With r2SCAN meta-GGA, we obtain for Cu₃AsSe₃S (space group Cm, no. 8) a phonon mean free path at 50% cumulative lattice thermal conductivity at 300 K (BTE, r2SCAN) of 100.3 nm and a r2SCAN BTE 4ph share of heat-carrying phonon scattering at T = 300 K of 11.3 %.